Computed values

| Compound | Space group | Case | Method | Remark | Result |
|---|---|---|---|---|---|
| a-Si₂N₂O | - | reaction Si-N + H2S → Si-SH + H-N of one molecule with one Si-N bond, d(Si–N) = 1.87 Å, bond selected for a low-lying TS and product, attacked Si bonded to 1 O + 3 N, leaving N 3-fold coordinated by Si, angles 89°, 153° to the bond | r2SCAN+rVV10 | not checked against measurements; a learned potential made the glass | energy of the molecular precursor state relative to the gas-phase molecule plus the empty glass 0.37 eV |
| amorphous In-Zn oxide (In:Zn = 2:1) | - | In atom (with a share of the trapped electrons; neighbours O at 2.13, 2.15, 2.25 and 2.25 Å; nearest metal In at 2.81 Å; 1.94 Å from the defect) at an O vacancy holding one H (charge -1; as H on metal; the missing O was bonded to 3 In and 1 Zn; nearest metals In at 1.9 Å, In at 2.1 Å, In at 2.6 Å, Zn at 2.7 Å and In at 2.9 Å) | HSE06 on r2SCAN geometries | such values missed their lab check, which had only other elements; a learned potential made the glass; it may ionize in a larger cell; metals trap two of the electrons, and in HSE06 such forms are almost never as stable as charge +1 | C_Q(¹¹⁵In) -207 MHz; quadrupolar asymmetry parameter ηQ 0.79 |
| amorphous In-Ga-Zn-O (In:Ga:Zn = 1:2:1) | - | O atom (neighbours Ga at 1.79 Å (which has 4 O), Zn at 1.94 Å (4 O), Ga at 2.00 Å (4 O); 2.64 Å from the defect) at interstitial H (charge -1; as H on metal; nearest metals Ga at 1.6 Å, Ga at 2.7 Å, Zn at 2.7 Å, Zn at 3.0 Å and Zn at 3.3 Å) | r2SCAN ΔSCF | not checked against measurements; a learned potential made the glass; usually not the lowest form at this charge; without the cell's charged background, about 0.2 eV higher per unit of positive charge | ΔBE(O 1s) relative to the O mean in the defect-free film -0.06 eV |
| SiH₂Cl₂ adsorbed on the Si-terminated (101̄2) face of TaSi₂ after preadsorption of 3.9 N(CH₃)₂ species per nm² | - | cell cross-section 1.53 nm^2 | optB88-vdW//rev-vdW-DF2 | the same calculation in rev-vdW-DF2 missed its lab check on clean surfaces; an adsorbed state may be short-lived; it may split as it lands; it binds differently on the clean surface | E_ads − E_ads(clean surface), positive if weaker 0.25 eV |
| amorphous In-Ga-Zn oxide (In:Ga:Zn = 2:1:2) | - | O atom (neighbours Ga at 1.82 Å (which has 4 O), Zn at 2.00 Å (4 O), In at 2.16 Å (5 O), In at 2.40 Å (6 O)), defect-free, quenched sample 7 | r2SCAN ΔSCF | not checked against measurements; a learned potential made the glass | ΔBE(O 1s) relative to the O mean in the defect-free film 0.40 eV |
| amorphous indium-gallium oxide (1:5 In:Ga) | - | O atom (of a hydroxyl; neighbours Ga at 2.00 Å (which has 5 O), In at 2.23 Å (6 O), Ga at 2.26 Å (6 O); H at 0.981 Å; 0.98 Å from the defect) at interstitial H (charge +1; as a hydroxyl; nearest metals Ga at 2.4 Å, Ga at 2.6 Å, Ga at 2.7 Å, In at 2.8 Å and In at 2.9 Å) | r2SCAN with a full core hole | such values missed their lab check; a learned potential made the glass | O K-edge NEXAFS onset shift referenced to the same atom without the defect 1.79 eV; E_centroid(with defect) − E_centroid(without defect) for the same atom's O K-edge absorption 0.72 eV |
| ordered Hf₀.₅Zr₀.₅O₂ | Pc | Fe_Hf defect, spin-polarized, total moment 4 μB at charge state +2 and 5 μB at charge state +1, not the lowest-energy structure but a metastable one at charge state +1 | HISS | the same atoms are lower as another defect; a lower electronic state was found; such values missed their lab check | lattice relaxation energy in charge state +2, starting from the relaxed structure of charge state +1 0.93 eV; Huang–Rhys S of the final charge state +2 after a vertical transition at the geometry of charge state +1 22; accepting-mode phonon energy ħΩ for charge state +2, along the +2/+1 configuration coordinate 35 meV; lattice relaxation energy in charge state +1, starting from the relaxed structure of charge state +2 1.58 eV; Huang–Rhys S of the final charge state +1 after a vertical transition at the geometry of charge state +2 37; accepting-mode phonon energy ħΩ for charge state +1, along the +2/+1 configuration coordinate 38 meV |
| transition state in the aqueous cleavage of the Si-Si bond of SiH2-Si on an edge of a ten-atom cage cut from silicon and capped with H, as on a (100) face (a cluster model of silicon) by acid hydrolysis with H3O⁺ | - | 3 further explicit waters, etchant at 1 mol/L, direct path with no adduct; at this point: Si-O forms, Si-Si breaks and 2 H transfers | ωB97M-V/SMD//B3LYP-D4 | - | Wiberg bond index of the Si–Si bond to the leaving group 0.08; intrinsic atomic orbital (IAO) charge on the Si center 0.82 e; IAO charge q(Si) of the leaving atom -0.29 e; Wiberg bond index (WBI) for the incipient Si–O bond 0.63 |
| SiMe3(NHSiMe3) adsorbed on fluorinated rutile SnO2(110), with 4.7 terminal F and 4.7 bridging F per nm² | - | molecular adsorbate, areal density 0.78 nm⁻² | RPBE-D3//r2SCAN+rVV10 | not checked against measurements; the gap nearly closes, so it's sensitive to the cell and method; depends on the slab's thickness | electronic adsorption energy ΔE_ads, exothermic negative -1.17 eV |
| bare TiO₂(110) in the rutile structure | - | ordered monolayer of the carboxylic acid C12H24O3 (R-COOH → RCOO* + H*, R = 11-hydroxyundecyl, H* on a surface anion), coverage 3.49 molecules nm⁻², 2 per surface cell | rev-vdW-DF2 | this kind of calculation missed its lab check; sensitive to the slab's thickness | adlayer thickness from the outermost atom of the uncoated surface to that of the adsorbates, disregarding hydrogen 11.0 angstrom |
| bare AlN(10-10) | - | ordered monolayer of the amine C10H6F17N (R-NH2 → RNH2*, R = 1H,1H,2H,2H-perfluorodecyl), 2.16 molecules per nm², 1 per cell | r2SCAN+rVV10 on rev-vdW-DF2 geometries | not checked against measurements; protons moved, so the layer isn't quite the equation's product | reaction energy per molecule relative to the uncoated surface and gas-phase molecules (negative = favorable) -3.72 eV |
| AuAl₂ | Fm3̄m | vacancy-assisted silver migration, substitutional on the Al site, paired with V_Al | optB86b-vdW on r2SCAN geometries | the same calculation in r2SCAN missed its lab check | Q at fixed vacancy concentration 0.82 eV |
| IM2 in H2O-driven scission of the Si–O bond of the SiO₂ model cluster SiF₃–OSiH₃ in water | - | no further explicit waters, etchant at 1 mol/L, associative path; at this point: adduct | B3LYP-D4/C-PCM | - | Si(central)–O(leaving) bond length 1.960 angstrom |
| rearranged form of hydroxylated tetragonal SrTiO3(001), SrO-ended, with OH that bridge two Sr and lattice OH, after adsorbing 3.3 HF per nm² | - | reaction HF(g) → HF(surface, split or whole), 1.21 nm² cell | HSE06//r2SCAN+rVV10 | not checked against measurements | cumulative average reaction energy up to this coverage, starting from zero -1.50 eV; ΔEr averaged over the coverage interval starting at 1.7 nm⁻² and ending at this coverage -1.41 eV |
| rocksalt MgO | - | (Ga_Mg–Li_Mg) defect complex, defect charge of 0 | r2SCAN | such values missed their lab check, which had only other elements | initial-state EB(defective) − EB(pristine) for Mg 2p, averaged over 3 atoms 3.9 Å from the defect center -0.14 eV; initial-state Mg 2p core-level binding energy shift relative to the pristine crystal for an atom 4.4 Å from the defect center -0.12 eV |
| rupture of the Si–N linkage of the Si(NH₂)₂-NH moiety in a ring-shaped silicon nitride model cluster, Si(NH₂)₂NH(SiH₂NH)₃, by the HF₂⁻ ion in water | - | microsolvated by 3 extra waters, 1 mol/L etchant, associative route | LC-ωPBE-D3(BJ)/SMD//B3LYP-D4 | this method missed its lab check | relative free energy of the product complex (PC) at 25 °C, with the sum of the isolated reactants set to zero -45.5 kJ/mol |
| HfO2 | Pca21 | C on O's site next to interstitial H, charge 0, spin 1/2, on the O site with 3 Hf at a mean 2.10 Å, about C1 symmetry, nucleus: Hf with 6 O at 2.05 to 2.27 Å and 1 C at 2.27 Å, 2.27 Å from the atom with the most spin | r2SCAN on HSE06 geometries | this charge is never the stable one; the electron may be partly the host's own | atomic spin population (Voronoi partitioning) 0.035 electrons |
| a shorted capacitor of wurtzite Al0.67Sc0.33N (0001) between Pt(111) electrodes | - | 8 cation planes thick, ordered alloy with zigzag chains of the rarer cation, fcc Pt strained to fit the film, abrupt single-domain model, with 1 N removed and 1 O added for each outermost cation at its top interface, polarized away from the top interface | RPBE on r2SCAN+rVV10 geometries | not checked against measurements; includes any change in the interface's reconstruction | energy change from the stoichiometric interface, relative to N₂ and O₂ at 0 K, uncorrected -3.22 eV per N replaced |
| gaseous GeCp2 | - | name: bis(cyclopentadienyl)germanium | G0W0@ωB97X-D3(BJ)//ωB97X-D3(BJ) | - | vertical ionization energy from occupied level 1 (counted from the HOMO, degenerate levels as one) 8.0 eV; vertical ionization energy from occupied level 2 (counted from the HOMO, degenerate levels as one) 9.3 eV; vertical ionization energy from occupied level 3 (counted from the HOMO, degenerate levels as one) 9.4 eV; vertical ionization energy from occupied level 4 (counted from the HOMO, degenerate levels as one) 9.6 eV; vertical ionization energy from occupied level 5 (counted from the HOMO, degenerate levels as one) 12.9 eV; vertical ionization energy from occupied level 6 (counted from the HOMO, degenerate levels as one) 13.2 eV |
| C₂H₄(a) → 2 CH₂(a) over the Al/Ru-terminated RuAl(110) facet | - | - | rev-vdW-DF2 | - | C–C separation in the transition state of the bond undergoing scission 2.20 angstrom; abs(ν_imag) at the TS, rigid slab 314 cm⁻¹; net QTAIM charge on the adsorbate in the transition state -1.21 e; ΔE_ZPE‡ for the forward reaction -0.20 eV |
| H interstitial near the o-HfO₂(100)/a-SiO₂ interface | - | 1.9 Å from interface 1 in a-SiO₂, bonded to 1 O for q = +1 and to 1 Si for q = -1 | TASK | one site in one model; shallow levels aren't counted; its depth differs with its charge | lowest-energy charge state with the Fermi level at the valence-band maximum of orthorhombic HfO₂ 1 e; lowest-energy charge state with the Fermi level at the conduction-band minimum of orthorhombic HfO₂ -1 e |
| Ca-doped polar orthorhombic ZrO₂ (Pca2₁) with Ca on 6.25% of cation sites and charge-compensating vacancies on 3.12% of O sites | - | (111) film, 0% biaxial strain, Zr₃₀Ca₂O₆₂ SQS cell, single domain, axis 1 = long axis, axis 3 ∥ P (fluorite reference) | r2SCAN+rVV10 | not checked against measurements; the polar phase is strongly distorted | piezoelectric tensor element e33 0.36 C/m2; piezoelectric tensor element e31 1.08 C/m2; piezoelectric tensor element e32 -0.93 C/m2; piezoelectric tensor element e15 0.20 C/m2; piezoelectric tensor element e24 0.86 C/m2 |
| the aqueous cleavage of the Ti-O bond of TiF3-OTi(OH)3 (a cluster model of TiO2) by HF | - | 3 further explicit waters, etchant at 1 mol/L, a path on which the metal first binds the new group | PBE0-D3(BJ)/SMD//B3LYP-D4 | this method missed its lab check; includes the metal's uptake of water; the metal may hold too few waters; forms with a further bridge, which can be much lower, were left out | relative Gibbs energy of the pre-reactive complex (25 °C, separated reactants as zero) -21.2 kJ/mol; first transition-state free energy with respect to infinitely separated reactants (titanium–fluorine bond formation and hydrogen transfer, 25 °C) 10.9 kJ/mol; free energy of intermediate 1 (bond not yet cleaved, new ligand other than water bound to the metal) at 25 °C with respect to the separated reactants -48.9 kJ/mol; Gibbs free energy change from the isolated reactants to the second transition state (hydrogen transfer) at 25 °C -21.8 kJ/mol; ΔG of the second intermediate vs. separated reactants (bond intact, new ligand other than H2O on the metal, 25 °C) -24.9 kJ/mol; Gibbs energy ΔG of the Ti–O bond-breaking transition state TS3 at 25 °C referenced to infinitely separated reactants 1.0 kJ/mol |
| amorphous In-Ga-Zn-O (In:Ga:Zn = 1:3:2) | - | O atom (bonded to 1 In, 1 Ga and 1 Zn; 3.60 Å from the defect) at interstitial H (charge +1; as a hydroxyl; nearest metals Zn at 2.3 Å, In at 2.6 Å, Ga at 2.8 Å, Zn at 2.9 Å and Ga at 2.9 Å) | r2SCAN | not checked against measurements; a learned potential made the glass; includes a lasting rearrangement of the glass; without the cell's charged background, about 0.2 eV higher per unit of positive charge; with the core hole its sign may differ | initial-state oxygen 1s core-electron binding energy minus its mean value in the film without defects -0.36 eV; O 1s binding energy shift in the initial-state approximation, relative to the same atom without the defect -0.17 eV |